First-principles data

Calculations on the vacancy–C complex (V<sub>O</sub>–C<sub>Al</sub>) in alpha-Al<sub>2</sub>O<sub>3</sub> (spin magnetic moments of 0 and 1 μB in charge states +3 and +2, respectively, metastable in charge state +3) with HSE06 (remark: one charge is never the lowest (negative U)) yield a configuration coordinate displacement ΔQ for the +3/+2 transition of 1.82 amu^½ Å and a maximum displacement of any atom between the q = +3 and q = +2 geometries of 0.28 Å. With HISS, we obtain for O-site N in rhombohedral LaAlO<sub>3</sub> [R-3c] (spin magnetic moments of 0 and 1 μB in charge states +3 and +2, respectively, metastable in charge state +3) (remark: one charge is never the lowest (negative U)) a configuration coordinate displacement ΔQ for the +3/+2 transition of 7.62 amu^½ Å and a maximum displacement of any atom between the q = +3 and q = +2 geometries of 1.18 Å.